Computed values

Q: What does DD-PBE0 on HSE06 geometries give for a La–W defect pair (La_Zr–W_Hf) in HfZrO4 (hafnium zirconate) [Pc, monoclinic] (polar orthorhombic phase, Hf and Zr in alternate (001) planes, charge -3, spin 1, about C1 symmetry, nucleus: O with 2 Zr at 2.00 to 2.10 Å and 1 W at 2.07 Å, 2.07 Å from the atom with the most spin) (remark: the sign means little, as η is near 1)?
A: The ¹⁷O quadrupole coupling constant is 1.83 MHz.

Task: estimate the r2SCAN on HSE06 geometries result for a Mg–Zn defect pair (Mg_In–Zn_In) in c-indium sesquioxide (charge -1, spin 1/2, on the In site with 6 O at a mean 2.18 Å and the In site with 6 O at a mean 2.19 Å, about C1 symmetry, nucleus: In with 6 O at 2.13 to 2.25 Å, 4.8 Å from the atom with the most spin) (remark: this charge is never the stable one).
Answer: spin-up minus spin-down electron count in the atom's Voronoi cell 0.001 electrons

Task: estimate the DFT (r2SCAN) result for V_O near the SiO2/polar-face 4H-SiC interface (model 3) (2.7 Å into a-SiO2 from interface 1 (a-SiO2 on Si-face (0001) 4H-SiC), 2 Si neighbors) (remark: one site in one model; one charge is only metastable; the same calculation in HSE06 missed its lab check).
Answer: position of the +1/0 charge transition level relative to the valence-band maximum of 4H-SiC -0.22 eV

Q: What does DFT (r2SCAN) give for an O atom (bonded to 1 In and 3 Ga; 2.64 Å from the defect) at interstitial H (charge +1; as a hydroxyl; nearest metals Ga at 2.3 Å, In at 2.6 Å, Ga at 2.8 Å, Ga at 2.8 Å and Ga at 2.9 Å) in amorphous InGaZnO_x (In/Ga/Zn molar ratio 1/2/1) (remark: not checked against measurements; a learned potential made the glass; without the cell's charged background, about 0.2 eV higher per unit of positive charge; with the core hole its sign may differ)?
A: The initial-state O 1s core-level binding energy shift relative to the O average in the defect-free film is 0.47 eV and the defect-induced initial-state shift in the O 1s binding energy of the same atom is 0.07 eV.